Calculated properties

Crystal & Case & Method & Remark & Result \\
\hline
a-SiO$_{2}$ slab with 4.1 surface OH per nm² & hydridodimethylaluminium adsorbed, 1.45 nm² supercell & transition-state theory on r2SCAN+rVV10 & not checked against measurements; one patch of a glass that a learned potential made; the slab has a lower form & activation energy of non-dissociative desorption at 250 °C (Arrhenius) 1.29 eV; log10 of the desorption prefactor of the molecularly adsorbed species in s⁻¹ at 250 °C 18.2; decadic logarithm of the molecular desorption rate constant in s⁻¹ at 150 °C 2.8; decadic logarithm of the molecular desorption rate constant in s⁻¹ at 250 °C 5.7; decadic logarithm of the molecular desorption rate constant in s⁻¹ at 350 °C 7.7; decadic logarithm of the molecular desorption rate constant in s⁻¹ at 450 °C 9.1 \\
bare Ru(0001) & reaction AlHMe2 → AlHMe* + Me* (AlHMe2 = hydridodimethylaluminium), 1.01 nm² cell, gas at 10 Pa & transition-state theory on rev-vdW-DF2//r2SCAN+rVV10 & this method missed its lab check on sticking probabilities; an upper limit; no saddle was found & log10 of the reactive sticking probability at 250 °C 0.0 \\